When monoclinic Mn₃CoMgO₈ [Cm, monoclinic] is calculated with r2SCAN+U, the electron effective mass m* is 1.40 m_0.
When orthorhombic TaBa₅N₄F₂ [Amm2, orthorhombic] is calculated with r2SCAN meta-GGA, the electron effective mass m* is 1.40 m_0.
When triclinic CuRuO₅As [P-1, triclinic] is calculated with r2SCAN meta-GGA, the electron effective mass m* is 2.00 m_0.
When monoclinic FeO₃ [C2/m, monoclinic] is calculated with r2SCAN+U+rVV10, the electron effective mass m* is 2.10 m_0.
We ran r2SCAN+rVV10 on triclinic PdCuCl₄ [P-1, triclinic] and found that its electron effective mass m* is 12.00 m_0.
We ran r2SCAN+rVV10 on hexagonal Bi₃Ba₅ [P6₃/mcm, hexagonal] and found that its electron effective mass m* is 0.60 m_0.
When monoclinic FePbKOF₆ [P2₁/m, monoclinic] is calculated with r2SCAN+U, the electron effective mass m* is 29.00 m_0.
When KLiCuF6 [C2/m] is calculated with r2SCAN meta-GGA, the electron effective mass m* is 3.40 m_0.
We ran r2SCAN+U+rVV10 on monoclinic NiHg₂Cs₂Br₈ [C2/m, monoclinic] and found that its electron effective mass m* is 46.00 m_0.
When double perovskite La2CoFeO6 [P21/c] is calculated with r2SCAN+U, the electron effective mass m* is 1.30 m_0.
We ran r2SCAN+U+rVV10 on monoclinic TiF₂ [Pc, monoclinic] and found that its electron effective mass m* is 2.20 m_0.
We ran r2SCAN+U on monoclinic FeCo₃MgO₈ [C2/m, monoclinic] and found that its electron effective mass m* is 8.80 m_0.